DD-PBE0 on HSE06 geometries run on wurtzite GaN [P63mc], B on Ga's site next to a vacancy of Ga, charge 0, spin 3/2, about C1 symmetry, nucleus: Ga with 4 N at 1.92 to 1.95 Å, 5.44 Å from the atom with the most spin (remark: the isotropic part lacks core polarization) finished: ⁶⁹Ga isotropic hyperfine coupling = -32.5 MHz, axial hyperfine coupling constant b of ⁶⁹Ga (with A∥ = a + 2b) = -0.30 MHz
DD-PBE0 on HSE06 geometries run on β-Ga2O3 [C2/m], H–N defect pair (H(i)–N(O)), charge +1, spin 1/2, on the O site with 3 Ga at a mean 1.87 Å, about C1 symmetry, nucleus: Ga with 3 O at 1.83 to 1.87 Å and 1 N at 1.89 Å, 1.89 Å from the atom with the most spin (remark: this charge is never the stable one; the isotropic part lacks core polarization) finished: ⁶⁹Ga isotropic hyperfine coupling = -121 MHz, axial hyperfine coupling constant b of ⁶⁹Ga (with A∥ = a + 2b) = 2.84 MHz